DFT results

rev-vdW-DF2 predicts that LaNiAl4Ge2 (R-3m) has a density of electronic states g(E) within roughly 0.4 eV on either side of the Fermi level of 0.254 states/eV per atom.